[DFT (r2SCAN)] LiGaSnSe4 [I-4, tetragonal]: ε∞ (r2SCAN) = 6.17
[DFT (r2SCAN)] LuZn3N3 [P63/mmc, hexagonal]: ε∞ (r2SCAN) = 7.60
[DFT (r2SCAN)] zinc-blende InP: ε∞ (r2SCAN) = 9.62 [lab value: electronic permittivity = 9.6 (300 K)]
[DFT (r2SCAN)] HfTeO5 [C2/c, monoclinic]: ε∞ (r2SCAN) = 4.12
[DFT (r2SCAN)] uzonite (As4S5): ε∞ (r2SCAN) = 5.61
[DFT (r2SCAN)] BeZnSi2As4 [I-4, tetragonal]: ε∞ (r2SCAN) = 10.30
[DFT (r2SCAN)] Al16C8TeS7 [I-4, tetragonal]: ε∞ (r2SCAN) = 6.29
[DFT (r2SCAN)] Mg3Te2Se [Cmc21, orthorhombic]: ε∞ (r2SCAN) = 4.78
[DFT (r2SCAN)] MgTeO4 [Cmcm]: ε∞ (r2SCAN) = 3.22
[DFT (r2SCAN)] ordered InAs0.5P0.5 [P-4m2, tetragonal]: ε∞ (r2SCAN) = 11.27
[DFT (r2SCAN)] ScO2 [C2/m, monoclinic]: ε∞ (r2SCAN) = 4.47
[DFT (r2SCAN)] Ag2HgGeSeS3 [Cm, monoclinic]: ε∞ (r2SCAN) = 8.50
[DFT (r2SCAN)] Al2S3 [Cc]: ε∞ (r2SCAN) = 4.51
[DFT (r2SCAN)] InSbSe3 [Cmc21, orthorhombic]: ε∞ (r2SCAN) = 11.79
[DFT (r2SCAN)] BeSiP2 [I-42d]: ε∞ (r2SCAN) = 8.68
[DFT (r2SCAN)] SrSi7As10 [P1]: ε∞ (r2SCAN) = 11.52
[DFT (r2SCAN)] Ba3SrSb2O9 [P-1, triclinic]: ε∞ (r2SCAN) = 3.55
[DFT (r2SCAN)] Cu2ZnIn2S5 [Cm, monoclinic]: ε∞ (r2SCAN) = 8.13
[DFT (r2SCAN)] CsGaSe2-mC16: ε∞ (r2SCAN) = 4.17
[DFT (r2SCAN)] Ca2PN3 [Cmce, orthorhombic]: ε∞ (r2SCAN) = 4.77
[DFT (r2SCAN)] ordered MgSe0.5S0.5 [R-3m, rhombohedral]: ε∞ (r2SCAN) = 5.33
[DFT (r2SCAN)] Ag2Ga2SeS3 [C2, monoclinic]: ε∞ (r2SCAN) = 6.59
[DFT (r2SCAN)] ZnAlSbTe [Pmn21, orthorhombic]: ε∞ (r2SCAN) = 9.01
[DFT (r2SCAN)] Bi2PdO4 [P4/ncc, tetragonal]: ε∞ (r2SCAN) = 6.57